hybrid DFT (HSE06) gives GeSi₂ (Cmc2₁) a theoretical minimum direct band gap of 1.27 eV, a density of 3.41 g/cm³ and a formation energy with respect to competing phases of 25 meV/atom.
hybrid DFT (HSE06) gives YIn(BO₃)₂ (R3̄) a theoretical minimum direct band gap of 6.36 eV.
hybrid DFT (HSE06) gives Rb2(N3)(OCN) (Fmm2) a theoretical minimum direct band gap of 5.89 eV.
hybrid DFT (HSE06) gives CsCN (Pmmn) a theoretical minimum direct band gap of 6.78 eV.